We ran r2SCAN+rVV10 on cubic Ba4In6Bi7 in No. 229 and found that its calculated band gap with spin-orbit coupling is 0.00 eV.
We ran r2SCAN on tetragonal ordered Hf0.5Zr0.5RhCuIn in No. 115 and found that its unscreened plasma energy of free electrons is 4.14 eV, its lowest plasmon is 13.58 eV, its sunlight absorbed by an opaque piece is 47 %, its daylight through a 10 nm film is 31 %, its width of hyperbolic range is 0.00 eV and its mean interband ε2 from 800 to 2500 nm is 23.
We ran r2SCAN on hexagonal Sc (scandium) in No. 194 and found that its resistivity times mean free path along worst axis is 28.0 ×10⁻¹⁶ Ω m².
When LiAcCu2Sb2 in P-3m1 is calculated with r2SCAN, the nearest neighbours (Cu–Sb) is 2.62 Å, the nearest neighbours (Li–Cu) is 2.86 Å and the nearest neighbours (Ac–Sb) is 3.36 Å.